r2SCAN + T-matrix and Boltzmann transport run on beta-SiC, Co on the C site, defect charge +2, 1 unpaired spin, Co shifted off its lattice site, akin to an interstitial-vacancy complex, no phonon scattering by electrons or holes, 1E20 defects/cc (remark: this method missed its lab check on dopants that give free carriers; the defect's scattering is probably a little low; leaves out scattering by the defect's spin or reorientation; rough, as a distortion around the defect is nearly unstable) finished: ⟨τph-def⁻¹⟩ at 2 THz (IFC perturbation only) = 2.4 ns⁻¹, ⟨τph-def⁻¹⟩ at 3 THz (IFC perturbation only) = 58 ns⁻¹, ⟨τph-def⁻¹⟩ at 4 THz (IFC perturbation only) = 190 ns⁻¹, ⟨τph-def⁻¹⟩ at 6 THz (IFC perturbation only) = 130 ns⁻¹, ⟨τph-def⁻¹⟩ at 8 THz (IFC perturbation only) = 150 ns⁻¹, ⟨τph-def⁻¹⟩ at 12 THz (IFC perturbation only) = 130 ns⁻¹
r2SCAN + T-matrix and Boltzmann transport run on cubic BAs in F4̄3m, no. 216, Fe interstitial, charge state +1, 3 unpaired electrons, free-carrier scattering neglected, defect concentration 1 × 10²⁰ cm⁻³ (remark: this method missed its lab check on dopants that give free carriers; leaves out scattering by the defect's spin or reorientation; rough, as its electronic state depends on the k-points) finished: ⟨τph-def⁻¹⟩ at 1.5 THz (IFC perturbation only) = 0.16 ns⁻¹, ⟨τph-def⁻¹⟩ at 2 THz (IFC perturbation only) = 0.55 ns⁻¹, ⟨τph-def⁻¹⟩ at 3 THz (IFC perturbation only) = 4.0 ns⁻¹, ⟨τph-def⁻¹⟩ at 4 THz (IFC perturbation only) = 29 ns⁻¹, ⟨τph-def⁻¹⟩ at 6 THz (IFC perturbation only) = 74 ns⁻¹, ⟨τph-def⁻¹⟩ at 8 THz (IFC perturbation only) = 71 ns⁻¹
HSE06 (partly with r2SCAN force constants) + T-matrix and Boltzmann transport run on ZnInGaO₄ in R3m, no. 160, Al on the In site, ordered cell, neutral defect density 1e20 cm⁻³ (remark: the same calculation in r2SCAN missed its lab check; the real, disordered material conducts heat much less well) finished: ⟨τph-def⁻¹⟩ at 1.5 THz (IFC perturbation only) = 0.29 ns⁻¹
HSE06 (partly with r2SCAN force constants) + T-matrix and Boltzmann transport run on β-Ga₂O₃, Ba on the Ga site, q = -1 defects at 1x10^20 cm^-3 on fourfold (tetrahedral) Ga sites, ignoring scattering from mobile carriers (remark: the same calculation in r2SCAN missed its lab check on dopants that give free carriers; the defect's scattering is probably a little low) finished: ⟨τph-def⁻¹⟩ at 1.5 THz (IFC perturbation only) = 31 ns⁻¹, ⟨τph-def⁻¹⟩ at 2 THz (IFC perturbation only) = 250 ns⁻¹, ⟨τph-def⁻¹⟩ at 3 THz (IFC perturbation only) = 180 ns⁻¹, ⟨τph-def⁻¹⟩ at 4 THz (IFC perturbation only) = 170 ns⁻¹, ⟨τph-def⁻¹⟩ at 6 THz (IFC perturbation only) = 120 ns⁻¹
HSE06 (partly with r2SCAN force constants) + T-matrix and Boltzmann transport run on zinc-blende BP, Cu on the B site, q = -2, defect density 1×10²⁰ cm⁻³, without phonon-carrier scattering (remark: the same calculation in r2SCAN missed its lab check on dopants that give free carriers; from a small supercell, whose images affect the defect strongly) finished: ⟨τph-def⁻¹⟩ at 1.5 THz (IFC perturbation only) = 0.046 ns⁻¹, ⟨τph-def⁻¹⟩ at 2 THz (IFC perturbation only) = 0.15 ns⁻¹, ⟨τph-def⁻¹⟩ at 3 THz (IFC perturbation only) = 0.78 ns⁻¹, ⟨τph-def⁻¹⟩ at 4 THz (IFC perturbation only) = 2.9 ns⁻¹, ⟨τph-def⁻¹⟩ at 6 THz (IFC perturbation only) = 51 ns⁻¹, ⟨τph-def⁻¹⟩ at 8 THz (IFC perturbation only) = 130 ns⁻¹
HSE06 (partly with r2SCAN force constants) + T-matrix and Boltzmann transport run on wurtzite ZnO in P6₃mc, no. 186, Pb on the Zn site, electrically neutral, 1x10^20 defects/cc (remark: the same calculation in r2SCAN missed its lab check) finished: ⟨τph-def⁻¹⟩ at 1.5 THz (IFC perturbation only) = 20 ns⁻¹, ⟨τph-def⁻¹⟩ at 2 THz (IFC perturbation only) = 160 ns⁻¹, ⟨τph-def⁻¹⟩ at 3 THz (IFC perturbation only) = 46 ns⁻¹, ⟨τph-def⁻¹⟩ at 4 THz (IFC perturbation only) = 42 ns⁻¹
r2SCAN + T-matrix and Boltzmann transport run on wurtzite AlN in P63mc, C on N's site, charge +5, C relaxed off the site, like an interstitial beside a vacancy, no free-carrier scattering, 1e20 defects/cm³ (remark: this method missed its lab check on dopants that give free carriers; the defect's scattering is probably a little low) finished: ⟨τph-def⁻¹⟩ at 2 THz (IFC perturbation only) = 2.8 ns⁻¹, ⟨τph-def⁻¹⟩ at 3 THz (IFC perturbation only) = 17 ns⁻¹, ⟨τph-def⁻¹⟩ at 4 THz (IFC perturbation only) = 75 ns⁻¹, ⟨τph-def⁻¹⟩ at 6 THz (IFC perturbation only) = 400 ns⁻¹, ⟨τph-def⁻¹⟩ at 8 THz (IFC perturbation only) = 300 ns⁻¹, ⟨τph-def⁻¹⟩ at 12 THz (IFC perturbation only) = 270 ns⁻¹
r2SCAN + T-matrix and Boltzmann transport run on rutile SnO₂ in P4₂/mnm, no. 136, P on the O site, q = +3, P relaxed into a vacancy–P_i-like complex, phonon–electron scattering omitted, n_def = 1 × 10^20 cm^-3 (remark: this method missed its lab check on dopants that give free carriers; the defect's scattering is probably a little low) finished: ⟨τph-def⁻¹⟩ at 1.5 THz (IFC perturbation only) = 24 ns⁻¹, ⟨τph-def⁻¹⟩ at 2 THz (IFC perturbation only) = 160 ns⁻¹, ⟨τph-def⁻¹⟩ at 3 THz (IFC perturbation only) = 190 ns⁻¹, ⟨τph-def⁻¹⟩ at 4 THz (IFC perturbation only) = 170 ns⁻¹, ⟨τph-def⁻¹⟩ at 6 THz (IFC perturbation only) = 180 ns⁻¹, ⟨τph-def⁻¹⟩ at 8 THz (IFC perturbation only) = 180 ns⁻¹